Task: estimate the r2SCAN result for the (110) surface of body-centered cubic molybdenum with 8.0 hydrogen atoms per square nanometer randomly deposited and then annealed (ensemble average over 2 supercells, each 112 Å² in surface area) (remark: not checked against measurements).
Answer: fraction of reflected electrons with conserved in-plane wavevector 0.70 and interband share of electron reflection 0.20

Q: What does r2SCAN give for bcc W(100) roughened by a compact island of about half a monolayer of its own atoms (161 Å² surface cell) (remark: not checked against measurements; the bare face reconstructs in this cell)?
A: The fraction of reflected electrons with conserved in-plane wavevector is 0.36 and the interband share of electron reflection is 0.41.

Q: What does r2SCAN give for CsCl-type RhAl(110) with one surface Al vacancy per cell (surface cell area 100 Å²) (remark: not checked against measurements; a wider cell would probably scatter more)?
A: The fraction of reflected electrons with conserved in-plane wavevector is 0.85 and the interband share of electron reflection is 0.11.

Q: What does r2SCAN give for single O atom adsorbed on the fcc Al(100) surface in each periodic cell (surface cell area 128 Å²) (remark: not checked against measurements)?
A: The fraction of reflected electrons with conserved in-plane wavevector is 0.76 and the interband share of electron reflection is 0.03.

Q: What does r2SCAN give for Ni adatom on MnP-type NiSi(010), one per surface cell (surface cell area 114 Å²) (remark: not checked against measurements)?
A: The fraction of reflected electrons with conserved in-plane wavevector is 0.65 and the interband share of electron reflection is 0.39.

Q: What does r2SCAN give for hcp Ru(0001) with 7.9 F atoms per nm², deposited at random and annealed (mean of 2 samples, 101 Å² surface cell) (remark: not checked against measurements)?
A: The fraction of reflected electrons with conserved in-plane wavevector is 0.62 and the interband share of electron reflection is 0.36.

Task: estimate the r2SCAN result for H adatom on MnP-type PtSi(010), one per surface cell (surface cell area 134 Å²) (remark: not checked against measurements).
Answer: fraction of reflected electrons with conserved in-plane wavevector 0.72 and interband share of electron reflection 0.26

Task: estimate the r2SCAN result for fcc Rh(100) with 7.8 × 10¹⁴ N atoms/cm², randomly deposited and annealed (ensemble average over 2 supercells, each 116 Å² in surface area) (remark: not checked against measurements).
Answer: fraction of reflected electrons with conserved in-plane wavevector 0.38 and interband share of electron reflection 0.44